r2SCAN+rVV10 run on Sb4Te2Se [No. 166] finished: ΔHf = -0.1 eV atom⁻¹
r2SCAN+rVV10 run on TiBa2GeO6 (210) [No. 221] (remark: may be polar) finished: specific surface energy = 1.4 J/m²
r2SCAN meta-GGA run on InNi3SbS2 [No. 166] finished: net spin moment = 0.0 Bohr magnetons per atom
r2SCAN meta-GGA run on La2Ni2S [R-3m], (01-18) surface finished: workfunction = 2.9 eV
r2SCAN meta-GGA run on W3Mo3Al2 [R32], (02-21) surface finished: specific surface energy = 3.3 J/m²
r2SCAN meta-GGA run on MnGa3 [P42/mnm], (112) surface finished: specific surface energy = 0.9 J/m²
HSE06 hybrid DFT run on B17N15 [No. 160] finished: calculated band gap = 2.5 eV
r2SCAN+rVV10 run on ordered In0.75Al0.25As [No. 215] finished: modulus of elasticity in shear = 32 GPa, tensile modulus = 82 GPa
HSE06 hybrid DFT run on Li2SrLaMgScN4 [P21] finished: calculated smallest valence-to-conduction band separation at the same k-point = 2.85 eV, calculated E_gap with SO coupling = 2.65 eV
r2SCAN meta-GGA run on Be2Pd3La [No. 191] finished: volume per atom = 16 Å^3/atom
r2SCAN+rVV10 run on AlGa2Se2S2 [No. 58] finished: ρ = 3.94 g cm⁻³, energy relative to competing phases = 57 meV atom⁻¹, cohesive energy = 3.89 eV atom⁻¹
HSE06 hybrid DFT run on Al6RbSi2F27 [No. 194] finished: calculated band gap = 9.4 eV
r2SCAN meta-GGA run on GdHf16TaC9N36 [No. 156] finished: modulus of elasticity in shear = 30 GPa, tensile modulus = 85 GPa
G0W0 from r2SCAN run on Al28MgO42 [No. 143] finished: smallest direct bandgap in single-shot GW (G₀W₀) with spin–orbit effects = 3.36 eV, calculated ΔEg (direct minus fundamental, SOC-corrected G0W0) = 0.02 eV
r2SCAN+rVV10 run on ordered CsSn0.5Ge0.5S2 [No. 14] finished: net spin moment = 0.0 Bohr magnetons per atom
r2SCAN meta-GGA run on ZnSc5Nb6O24 [P-1] (remark: the magnetic order is undecided) finished: largest local moment = 0.73 μB, volume magnetization μ0M = 0.03 T, energy gain of the FM state over the most stable alternative spin configuration = 0.0 meV per magnetic atom